Simulation summary

r2SCAN gives ZnIn2SiO6 (space group P-6m2, no. 187) a ΔH_f of -1.88 eV per atom.
optB88-vdW predicts that the zirconium vanadium hydride ZrVH3 (space group Cmcm, no. 63) (remark: doubtful: it includes the strain energy of another functional's geometry) has a ΔH_f of -0.27 eV per atom.
MACE-MPA-0 (machine-learned potential) predicts that the vanadium tantalum carbide VTaC2 (space group P2/m, no. 10) has a ΔH_f of -0.54 eV per atom.
PBEsol gives the cadmium yttrium niobium oxide Cd2YNbO6 (space group Cc, no. 9) (remark: doubtful: it includes the strain energy of another functional's geometry) a ΔH_f of -2.23 eV per atom.